Simulation summary

Ga₃AlIn₂N₆ (space group P31m) by PBEsol+D3 -> CBM effective mass 0.14 m_e
Pb₉Cd₃Se₄S₂Te₆ (space group C2/m) by PBEsol -> volume 28.8 Å³ per atom
Cd3S2Se (space group P3m1), (11-20) surface, 4.3 Å film by LDA -> VBM depth below vacuum 6.15 eV
NbW₃Te₈ (space group Pm), Sn(Nb), sublattice concentration 1/4 by r²SCAN+rVV10 (remark: doubtful: it includes the strain energy of another functional's geometry) -> substitutional energy 3.11 eV
MgCuAs (space group P4/nmm), Te(As), sublattice concentration 1/8 by PBE+D3(BJ) -> DOS near EF (about ±0.4 eV) 0.120 states/eV per atom
BiSb₅Se₂Te₇ (space group Cm), two-dimensional (2D) nanosheet, layer count 1 by r²SCAN+D3(BJ) -> formation energy from the elements -0.12 eV atom⁻¹
C54-TiSi₂(001) surface, slab thickness = 4.3 Å by RPBE (remark: doubtful: it includes the strain energy of another functional's geometry) -> surface energy per unit area 1.67 J/m²
InGaPAs (space group Pmm2), Sn(In), biaxial ε∥ = -1% on (001) ≡ {001}_tet, doping level 1/8 by PET-OMat-S (machine-learned potential) -> substitutional energy 0.54 eV
KTaO₃ (space group P4/mmm), neutral V(K), (001) biaxial strain ε = -1%, 30-atom cell, relative to the pure elements by PBEsol (remark: doubtful: it includes the strain energy of another functional's geometry) -> energy of formation 4.51 eV
PtNiAl₂(100) surface (space group Pmn2₁), slab thickness = 4.1 Å by PBE -> work function φ 4.70 eV
SrCdSbF(100) surface (space group P4/nmm), slab thickness = 6.6 Å by PET-MAD-S 1.6 (machine-learned potential) -> surface energy per unit area 0.63 J/m²
stishovite (SiO2) (space group P42/mnm), (001) surface, 8.1 Å film by PBE -> electron affinity χ 4.34 eV; vs measured: SiO2 (phase not stated): electron affinity = 0.9 eV
monoclinic NaOH(010) surface, slab thickness = 8.4 Å by r²SCAN+D4 -> calculated energy gap 3.27 eV
SnSb2S2Te2 (space group R-3m) by PET-OMAD-S (machine-learned potential) -> formation energy from the elements -0.13 eV atom⁻¹
GaBAs₂ (space group R3m), neutral As(Ga), supercell size: 28 atoms, reference: pure elements by r²SCAN+D3(BJ) (remark: doubtful: it includes the strain energy of another functional's geometry) -> energy of formation 2.19 eV
NbWHfTiO8 (space group Pm) by MACE-MPA-0 (machine-learned potential) -> highest Γ-point phonon frequency of the simulation cell 681.1 cm-1, ΔH_mix relative to NbWTi₂O₈ (Pm) and NbWHf₂O₈ (Pm) 6.249 meV/atom